Computed values

crystal	space group	theory	remark	mixing energy relative to Ta2Au and Mo2Au in the Fmmm structure [meV atom⁻¹]
orthorhombic Au2Mo3Ta	Amm2, #38	HSE06	doubtful: the cell and its end members may not have kept one structure	-51.11
orthorhombic AuMoTa	Cmmm, #65	PBEsol	doubtful: the cell and its end members may not have kept one structure	-83.43